PBE+D3(BJ) run on Be₂HgCdS₄(112̄0) surface (No. 156), d_slab = 9.3 Å finished: electron affinity (EA) = 4.0 eV
rVV10 run on Cr₂VSe₂Te₄ (No. 12) finished: electronic density of states near the Fermi level (within about 0.2 eV) = 0.522 states/eV per atom, degree of spin polarisation around EF = 51.19 %, largest atomic spin magnetic moment = 2.524 Bohr magnetons
LDA run on Pb5S4Se (R-3m) finished: calculated bandgap energy = 0.2 eV
PBEsol run on Al₂CTe (No. 160) finished: formation energy from the elements = 0.1 eV/atom
rev-vdW-DF2 run on GeTiO₃ (No. 148), free-standing 2D crystal, 2L finished: cleaving energy = 0.2 J m⁻²
r2SCAN run on bismuth oxytelluride (Bi₂O₂Te) (No. 139), (1 0 1) facet, d_slab = 7.6 Å finished: surface formation energy = 0.4 J m⁻²
r2SCAN+rVV10 run on GeBi3SbTe7 (P3m1), neutral Te interstitial, 36-atom cell finished: maximum host-atom displacement = 1.083 Å
PBEsol run on HfSi₇C₈ (No. 6), neutral Si_C (site 2 of 8), calculated in a cell of 32 atoms finished: calculated widest DOS gap near the Fermi level EF = 0.436 eV, calculated energy gap between occupied and unoccupied states = 0.436 eV
PBEsol run on silver bismuth sulphide (AgBiS₂) (No. 166) finished: formation energy from the elements = -0.2 eV/atom [experiment: AgBiS2 (phase not stated): formation enthalpy -118.6 kJ/mol (298 K, EMF)]
revPBE+D3(BJ) run on cadmium monoantimonide (CdSb) (No. 61) finished: calculated energy gap between occupied and unoccupied states = 0.142 eV
PBE+D3(BJ) run on WSSe (No. 156), As_S (site 1 of 4), substitution level 1/16 finished: lattice parameter along the a axis = 3.224 Å, lattice parameter c = 24.77 Å, mean distance between the dopant and its 3 nearest neighbours = 2.542 Å, lattice volume change on a per-atom basis = -0.039 %
PBE run on beta-trisilicon tetranitride(0001) surface (No. 176), d_slab = 4.4 Å finished: electron affinity (EA) = 4.6 eV [experiment: Si3N4 (amorphous): electron affinity 2.1 eV]
PBEsol run on wurtzite InAs (P63mc), (10-10) surface, 7.4 Å film finished: electron affinity (EA) = 4.1 eV [experiment: InAs (phase not stated): electron affinity 4.9 eV (vacuum-cleaved surface)]
optB88-vdW run on ZrTe2 (P-3m1), sheet, 2 layers finished: calculated bandgap energy = 0.0 eV
LDA run on Al₅Zn₃ (No. 10), Mg_Zn (next to 8 Al and 4 Zn), substitution level 1/12 (remark: doubtful: the k-mesh, or the interpolation on it, may be too coarse) finished: electronic density of states near the Fermi level (within about 0.4 eV) = 0.322 states/eV per atom
MACE-MPA-0+D3(BJ) (machine-learned potential) run on HgK₂O₂(1 0 0) surface (No. 139), d_slab = 7.8 Å finished: surface formation energy = 0.6 J m⁻²